Simulation summary

At the PET-OMat-S+D3(BJ) (machine-learned potential) level, sulvanite-type copper tantalum sulfide (P-43m, #215) shows a heat of formation of -0.62 eV per atom.
At the r²SCAN level, the (010) face of VMoGe4 (vanadium molybdenum germanide) (P2_1/m, #11) (3.4 Å film) (remark: doubtful: it includes the strain energy of another functional's geometry) shows a surface energy σ of 1.61 J/m².
At the rSCAN level, NaLiZn3Te4 (sodium lithium zinc telluride) (P-43m, #215) shows an average volume per atom of 27.6 Å^3/atom.
According to HSEsol, HfO8Si2Zr (Cmmm, #65) has a computed bandgap energy of 3.18 eV.
According to DFT-LDA, InGaSe2 (indium gallium selenide) (P6_3mc, #186) (remark: doubtful: the gap is so narrow that the bands may be inverted) has an average electron effective mass of 0.06 m_0.
According to r2SCAN+D3(BJ), P incorporated on the Se sublattice (site 5 of 8) in HfZrTi2Se8 (hafnium zirconium titanium selenide) (P3m1, #156) (4.17% P) has a length of lattice vector a of 3.665 Å, a c-axis length of 23.98 Å, a mean dopant-site bond length (CN = 3) of 2.431 Å and a ΔV/V (per-atom volumes) of -1.326 %.
According to WC, a sheet of niobium disulfide (NbS2) has a workfunction of 6.13 eV.
At the PW91 level, O4SiSn(110) surface (C222_1, #20) (10.2 Å film) shows a computed Eg^dir of 2.693 eV.
According to GGA-PBEsol, a sheet of Al2Ge2S5 (P-3m1, #164) (1 layer) (remark: doubtful: it includes the strain energy of another functional's geometry) has a heat of formation of -0.67 eV per atom.
According to r²SCAN, AlGaIn4N10Sc4 (Pm, #6) has an average volume per atom of 11.4 Å^3/atom.
At the GGA-PBE level, Te incorporated on the P sublattice in tantalum phosphide (TaP) (P-6m2, #187) (under -1.2% of biaxial strain in the (0001) plane, 5.56% Te) shows a length of lattice vector a of 3.281 Å, a c-axis length of 3.404 Å, a mean dopant-site bond length (CN = 6) of 2.663 Å and a ΔV/V (per-atom volumes) of 1.019 %.
At the HSE06@PBE level, the (010) face of BaGa2As2 (barium gallium arsenide) (P2_1/c, #14) (19.7 Å film) shows a computed bandgap energy of 1.42 eV.